First-principles data

| Compound | Space group | Case | Functional | Result |
|---|---|---|---|---|
| zinc-blende GaAs | - | ε_[110] = -2.4%, uniaxial | GFN1-xTB (tight binding) | energy relative to the unstrained cell 3.513 meV/atom; uniaxial stress, positive in tension -2.013 GPa |
| NbTaCo₆ | #187 | - | DFT-PBEsol | density of states within about 0.2 eV of the Fermi level 0.919 states/eV per atom |